DFT results

1. Si dangling bond (backed by three O) with added H near the interface of SiO2 on Si(001) under 1.5% biaxial tension, in the amorphous SiO2, 3.6 Å away from interface 2: r2SCAN (remark: one site in one model; shallow levels aren't counted; a lower structure may be missing) single stable charge state over the full range of EF in the Si gap 0.00 e
2. regular Hf atom (as a self-trapping site) near the interface of HfO2/SiO2 on Si(001), 0.7 Å into the amorphous SiO2 from interface 2, the first interface of SiO2 with HfO2, at a site bonded to 5 O: HISS (remark: one site in one model; shallow levels aren't counted) single stable charge state over the full range of EF in the Si gap 0.00 e